Relaxed structures from a DFT study of SiCl4 adsorbed on Si-terminated TaSi2(10-12) precovered with 6.5 CH3 per nm²

They can include metastable forms and reference structures, such as a clean host or a free molecule. Learned potentials proposed many of the starting structures, and made any amorphous part.

A slab (C10Cl4H30Si61Ta27), relaxed in rev-vdW-DF2 with the first 45 atoms held:
132
Lattice="14.3049 0 0 -4.6427 10.6756 0 0 0 27.5" pbc="T T F"
Si 10.787 1.638 6
Si 6.519 2.264 6.038
Si -0.298 5.197 6
Si 9.74 5.822 6.038
Si 2.923 8.755 6
Si -1.344 9.381 6.038
Si 13.721 0.529 6.488
Si 2.636 4.087 6.488
Si 5.857 7.646 6.488
Ta 8.317 0.564 6.88
Si 4.068 1.101 6.86
Ta 11.538 4.123 6.88
Si 7.289 4.66 6.86
Ta 0.454 7.681 6.88
Si 10.509 8.218 6.86
Ta 0.257 3.004 7.31
Ta 3.478 6.563 7.31
Ta 6.698 10.121 7.31
Ta 1.67 0.107 7.74
Ta 4.891 3.665 7.74
Ta 8.112 7.224 7.74
Si 9.069 3.049 7.759
Si -2.015 6.607 7.759
Si 1.205 10.166 7.759
Si 12.182 1.921 8.132
Si 1.098 5.48 8.132
Si 4.319 9.038 8.132
Si 6.761 2.045 8.581
Si 2.493 2.671 8.62
Si 9.981 5.604 8.581
Si 5.714 6.229 8.62
Si -1.103 9.162 8.581
Si 8.935 9.788 8.62
Si 9.695 0.936 9.069
Si -1.389 4.494 9.069
Si 1.831 8.053 9.069
Si 0.042 1.508 9.442
Si 3.263 5.067 9.442
Si 6.483 8.625 9.442
Ta 4.291 0.971 9.461
Ta 7.512 4.53 9.461
Ta 10.733 8.088 9.461
Ta 10.536 3.411 9.891
Ta -0.548 6.97 9.891
Ta 2.672 10.528 9.891
Si 5.058 3.452 10.315
Ta 0.876 4.09 10.277
Si 8.27 7.014 10.306
Ta 4.079 7.621 10.261
Si -2.831 10.582 10.324
Ta 11.962 0.535 10.392
Si 8.137 2.33 10.68
Si 11.401 5.868 10.698
Si 0.307 9.434 10.688
Si 12.799 3.123 11.106
Si 1.692 6.644 11.129
Si 2.706 2.467 11.228
Si 4.942 10.214 11.172
Si 5.908 6.02 11.269
Si 9.074 9.63 11.426
Si 5.647 1.374 11.768
Si 8.875 4.92 11.788
Si -2.228 8.504 11.791
Ta 0.307 1.477 11.957
Ta 3.471 4.971 11.971
Ta 6.665 8.485 11.986
Si 10.275 1.887 12.061
Si -0.722 5.47 12.138
Si 2.51 8.996 12.158
Ta 3.306 0.255 12.391
Ta 6.533 3.796 12.406
Ta 9.735 7.335 12.352
Ta 7.92 0.826 12.776
Si 1.154 4.017 12.845
Ta 11.212 4.347 12.809
Si 4.259 7.36 12.848
Ta 0.077 7.954 12.788
Si 12.315 1.287 13.195
Si 4.145 2.791 13.2
Si 7.379 6.339 13.228
Si -3.696 9.987 13.307
Si 0.973 10.282 13.544
Si 8.851 3.127 13.553
Si -2.281 6.743 13.568
Si 1.972 6.38 13.744
Si 4.841 9.558 13.729
Si -0.858 3.34 13.92
H 3.024 0.77 14.548
H 6.214 4.264 14.519
C 3.36 1.846 14.692
C 6.603 5.325 14.68
C 11.88 0.602 14.929
H 7.604 0.826 14.876
H 10.861 4.375 14.881
H -0.191 7.899 14.868
H 7.241 10.179 14.922
C 6.547 0.4 15.025
H 2.439 2.371 14.988
C 9.844 3.854 15.026
H 5.703 5.861 15.022
C -1.222 7.416 15.033
H 10.879 0.94 15.237
C -4.099 9.708 15.161
H 9.169 9.366 15.275
H 5.992 1.234 15.471
H 4.054 1.796 15.543
H 9.266 4.631 15.54
H 7.312 5.22 15.512
C 2.315 5.999 15.596
H -1.75 8.172 15.625
H -3.457 8.952 15.629
C 4.776 9.106 15.609
H 12.624 0.944 15.662
H 10.088 3.046 15.732
H 2.927 5.091 15.711
H -0.973 6.553 15.67
H -3.981 10.658 15.709
C -0.506 3.272 15.802
H 5.464 8.275 15.829
H 2.08 10.296 15.781
H 3.758 8.787 15.882
H 0.208 2.475 16.065
H -0.068 4.231 16.12
H 2.857 6.843 16.052
H 1.376 5.866 16.155
H 5.044 9.965 16.242
H 12.872 3.115 16.375
Cl 7.839 7.699 17.42
Cl 10.871 6.347 17.64
Cl 8.188 4.567 18.468
Si 9.018 6.431 18.486
Cl 9.173 7.085 20.405

A slab (C10Cl4H30Si61Ta27), relaxed in rev-vdW-DF2 with the first 45 atoms held:
132
Lattice="14.3049 0 0 -4.6427 10.6756 0 0 0 27.5" pbc="T T F"
Si 10.787 1.638 6
Si 6.519 2.264 6.038
Si -0.298 5.197 6
Si 9.74 5.822 6.038
Si 2.923 8.755 6
Si -1.344 9.381 6.038
Si 13.721 0.529 6.488
Si 2.636 4.087 6.488
Si 5.857 7.646 6.488
Ta 8.317 0.564 6.88
Si 4.068 1.101 6.86
Ta 11.538 4.123 6.88
Si 7.289 4.66 6.86
Ta 0.454 7.681 6.88
Si 10.509 8.218 6.86
Ta 0.257 3.004 7.31
Ta 3.478 6.563 7.31
Ta 6.698 10.121 7.31
Ta 1.67 0.107 7.74
Ta 4.891 3.665 7.74
Ta 8.112 7.224 7.74
Si 9.069 3.049 7.759
Si -2.015 6.607 7.759
Si 1.205 10.166 7.759
Si 12.182 1.921 8.132
Si 1.098 5.48 8.132
Si 4.319 9.038 8.132
Si 6.761 2.045 8.581
Si 2.493 2.671 8.62
Si 9.981 5.604 8.581
Si 5.714 6.229 8.62
Si -1.103 9.162 8.581
Si 8.935 9.788 8.62
Si 9.695 0.936 9.069
Si -1.389 4.494 9.069
Si 1.831 8.053 9.069
Si 0.042 1.508 9.442
Si 3.263 5.067 9.442
Si 6.483 8.625 9.442
Ta 4.291 0.971 9.461
Ta 7.512 4.53 9.461
Ta 10.733 8.088 9.461
Ta 10.536 3.411 9.891
Ta -0.548 6.97 9.891
Ta 2.672 10.528 9.891
Si 5.063 3.468 10.313
Ta 0.874 4.093 10.272
Si 8.268 7.01 10.305
Ta 4.077 7.62 10.258
Si -2.828 10.573 10.291
Ta 11.952 0.512 10.371
Si 8.169 2.322 10.687
Si 11.404 5.88 10.679
Si 0.318 9.431 10.678
Si 12.796 3.093 11.127
Si 1.684 6.641 11.132
Si 4.919 10.21 11.158
Si 2.69 2.492 11.278
Si 5.905 6.033 11.263
Si 9.114 9.61 11.369
Si 5.654 1.386 11.768
Si 8.868 4.926 11.772
Si -2.228 8.492 11.79
Ta 0.314 1.451 11.979
Ta 3.478 4.983 11.969
Ta 6.687 8.531 12
Si 10.363 1.878 12.145
Si -0.73 5.465 12.148
Si 2.504 9.005 12.176
Ta 3.304 0.244 12.307
Ta 9.739 7.339 12.35
Ta 6.532 3.808 12.389
Ta 7.923 0.834 12.78
Ta 11.182 4.4 12.772
Si 4.266 7.361 12.843
Ta 0.078 7.966 12.787
Si 1.12 4.001 12.86
Si 12.339 0.598 13.082
Si 7.372 6.343 13.209
Si 4.143 2.8 13.259
Si -3.671 9.954 13.292
Si 8.871 3.14 13.535
Si 0.932 10.317 13.547
Si -2.27 6.737 13.567
Si 1.932 6.353 13.741
Si 4.808 9.558 13.734
Si -1.013 3.079 13.763
H 6.21 4.268 14.499
C 6.605 5.325 14.666
C 11.993 0.274 14.949
H 7.571 0.882 14.873
H 10.859 4.391 14.86
H -0.259 7.98 14.887
C 6.517 0.447 15.017
C 9.85 3.863 15.017
H 5.712 5.866 15.019
C -1.228 7.387 15.047
C 3.612 2.465 15.087
H 10.986 0.638 15.201
H 2.57 2.798 15.206
C -3.8 9.715 15.194
H 7.405 9.875 15.162
H 3.667 1.408 15.384
H 5.949 1.277 15.454
H 7.323 5.214 15.49
H 10.082 8.754 15.516
H 12.722 0.797 15.579
H 9.269 4.621 15.556
C 2.265 6.002 15.599
H -0.901 6.513 15.629
C 4.704 9.095 15.609
H -2.787 9.825 15.613
H -4.41 10.528 15.61
H 10.112 3.041 15.702
C -0.656 3.057 15.657
H 3.161 5.38 15.741
H -1.819 8.055 15.684
H 4.243 3.056 15.774
H 3.704 8.693 15.831
H 2.048 10.345 15.775
H 0.122 2.334 15.946
H -0.3 4.065 15.927
H 5.444 8.319 15.859
H 1.409 5.476 16.051
H 2.402 6.949 16.143
H 12.739 2.861 16.245
H 4.875 9.968 16.256
Cl 7.941 7.683 17.325
Cl 10.916 6.247 17.701
Cl 8.147 4.564 18.447
Si 9.034 6.401 18.466
Cl 9.129 7.089 20.378
